DFT results

formula & space group & theory & result \\
\hline
orthorhombic SiAs$_{2}$ & #55 & r2SCAN+rVV10 & effective mass of electrons 0.31 m0 \\
VAlAsO & #129 & r²SCAN & oxygen electric field gradient (V$_{zz}$) -1.15 ×10²¹ V/m²; oxygen electric field gradient (EFG) asymmetry parameter 0.00; O quadrupolar coupling constant C$_{Q}$ (absolute value) 0.710 MHz; highest ν$_{NQR}$(O) 0.213 MHz \\
FePtSb$_{4}$ & #10 & r²SCAN & average QTAIM atomic volume of Fe 13.5 Å^3; average QTAIM atomic volume of Pt 22.5 Å^3; average QTAIM atomic volume of Sb 24.5 Å^3 \\
C$_{13}$H$_{16}$Br$_{2}$Zr & #2 & r2SCAN+rVV10 & electron mass 24° off the [101] direction 6.2 m0; electron mass 23° off the [11−1] direction 10 m0; electron mass 20° off the [1−1−1] direction 42 m0 \\
CaLaSb$_{4}$ & #65 & r2SCAN+rVV10 & CIE 1976 lightness 80; a* (CIELAB colour) 0.00; CIELAB b* 8; CIELAB chroma 8 \\
C$_{8}$H$_{8}$N$_{2}$O$_{4}$ & #2 & r2SCAN+rVV10 shifted to the HSE06 gap & index of refraction at 589 nm approximately perpendicular to the bc-plane 1.50; principal index of refraction at λ = 589 nm with vibration direction 47° from c 1.94; RI at 589 nm (vibration direction 34° from b) 2.50 \\
TlNiAu$_{2}$O$_{6}$ & #15 & r2SCAN+U & magnitude of the spin contribution to the nickel magnetic moment in the presence of SOC 1.15 μB; total spin mag. moment incl. SO coupling 1.01 μB per formula unit \\
plumboselite (Pb3O2(SeO3)) & Cmc21 & r2SCAN+rVV10 & elastic constant C$_{11}$ 93.9 GPa; elastic constant C$_{12}$ 32.3 GPa; elastic constant C$_{13}$ 21.3 GPa; elastic constant C$_{22}$ 46.5 GPa; elastic constant C$_{23}$ 19.6 GPa; elastic constant C$_{33}$ 86.3 GPa \\
V2MnFe & P4/mmm & r²SCAN & average QTAIM atomic volume of V 11.4 Å^3; average QTAIM atomic volume of Mn 14.8 Å^3; average QTAIM atomic volume of Fe 15.4 Å^3 \\
BaIrCu$_{2}$ & #160 & r²SCAN & E$_{f}$ -0.09 eV/atom \\
FePS & Pmn21 & r²SCAN & maximum spin moment within an atomic sphere 0.97 μB; stabilization energy of the best altermagnetic state over the best competing magnetic state -3.6 meV per magnetic atom \\
BaCu(PO$_{4}$)F & #19 & r²SCAN & elastic constant C$_{44}$ 49.9 GPa; elastic constant C$_{55}$ 44.0 GPa; elastic constant C$_{66}$ 30.6 GPa \\
Nd$_{2}$Ru$_{3}$Ge$_{5}$ & #72 & r²SCAN & ρλ along the worst axis 167 ×10⁻¹⁶ Ω m² \\
K$_{3}$TlF$_{6}$ & #14 & r²SCAN & mean Bader effective charge Q$_{B}$ of K 0.90 e; mean Bader effective charge Q$_{B}$ of Tl 1.91 e; mean Bader effective charge Q$_{B}$ of F -0.77 e \\
C$_{15}$H$_{8}$ClNO$_{2}$ & #2 & r2SCAN+rVV10 & nitrogen electric field gradient (V$_{zz}$) -6.08 ×10²¹ V/m²; nitrogen electric field gradient (EFG) asymmetry parameter 0.21; N quadrupolar coupling constant C$_{Q}$ (absolute value) 3.00 MHz; highest ν$_{NQR}$(N) 2.41 MHz; chlorine electric field gradient (V$_{zz}$) 35.0 ×10²¹ V/m²; chlorine electric field gradient (EFG) asymmetry parameter 0.09 \\
NiRhO$_{4}$ & #109 & r2SCAN+U & real relative permittivity (n² − k²) at 633 nm -0.87; ε″(633 nm) 9.3 \\